Ir2 Si1 Sn1 Sr1 (space group P4/nmm, #129); DFT (r2SCAN); shear modulus: 51 GPa; Young's modulus: 136 GPa
TmB3O6 (space group R3); DFT-PBE; shear modulus: 77 GPa; Young's modulus: 199 GPa
beta-lithium beryllium silicate; DFT (r2SCAN); shear modulus: 79.2 GPa; Young's modulus: 193 GPa
F1 Ga1 O4 S1 (space group C2/c, #15); r2SCAN+rVV10; shear modulus: 55 GPa; Young's modulus: 137 GPa